- Ti₂WSi₂, film with its surfaces parallel to the (101) planes, ~11 Å thick, indexed on the ordered crystal's axes, outermost Ti replaced by Hf: r²SCAN density of states within about 0.2 eV of the Fermi energy 0.449 states/eV per atom
- V₁₀Mn (100) (space group C2/m), slab thickness = 6.9 Å: HSE density of states within about 0.2 eV of the Fermi energy 0.830 states/eV per atom
- Pt₄In (space group I4/m): GGA-PBEsol density of states within about 0.2 eV of the Fermi energy 1.034 states/eV per atom, Voigt–Reuss–Hill shear modulus 53.17 GPa, E_VRH 148.2 GPa, elastic constant C11 303.2 GPa, elastic constant C12 198.9 GPa, elastic constant C13 201.8 GPa
- MgV₄GaC₂ (space group P6̄m2): HSE density of states within about 0.2 eV of the Fermi energy 0.385 states/eV per atom
- Nb₂Co₃Sn (101̄0) (space group P6₃/mmc), slab thickness = 4.3 Å: r2SCAN+rVV10 density of states within about 0.2 eV of the Fermi energy 0.810 states/eV per atom, highest spin magnetic moment among all atomic sites 1.788 μ_B
- ZrCuSi (001) (space group Pnma), slab thickness = 7.2 Å: r2SCAN+SOC density of states within about 0.2 eV of the Fermi energy 0.738 states/eV per atom
- La3Pt3P2 (space group Cmcm), (001) surface, 7.7 Å film: r2SCAN+SOC density of states within about 0.2 eV of the Fermi energy 0.601 states/eV per atom
- CoAuIn₃ (space group P3m1): HSE density of states within about 0.2 eV of the Fermi energy 0.236 states/eV per atom
- TiTaNbRu₃ (110) (space group P4mm), slab thickness = 8.6 Å: r²SCAN (remark: doubtful) density of states within about 0.2 eV of the Fermi energy 0.838 states/eV per atom
- AgCu₆ (110) (space group Immm), slab thickness = 4.2 Å: DFT-LDA (remark: doubtful) density of states within about 0.2 eV of the Fermi energy 0.351 states/eV per atom
- BaCoSi₂ (100) (space group Pmmn), slab thickness = 9.7 Å: r²SCAN density of states within about 0.2 eV of the Fermi energy 0.706 states/eV per atom
- Ni₆In₂C (111) (space group Fm3̄m), slab thickness = 4.3 Å: r²SCAN density of states within about 0.2 eV of the Fermi energy 0.433 states/eV per atom
- TaMn4Al3 (space group P4/mmm), (110) surface, 6.3 Å film: r2SCAN+rVV10 (remark: doubtful) density of states within about 0.2 eV of the Fermi energy 0.662 states/eV per atom, spin polarisation of the electronic states near the Fermi level -43.24 %
- YNiIn2 (space group Cmcm), (001) surface, 7.3 Å film: r²SCAN density of states within about 0.2 eV of the Fermi energy 0.807 states/eV per atom
- Hf4ZnGa (space group P4/mcc), (101) surface, 4.0 Å film: r²SCAN density of states within about 0.2 eV of the Fermi energy 1.078 states/eV per atom
- Ag₅Ga₄ (110) (space group I4/mmm), slab thickness = 14.0 Å: r²SCAN (remark: doubtful) density of states within about 0.2 eV of the Fermi energy 0.286 states/eV per atom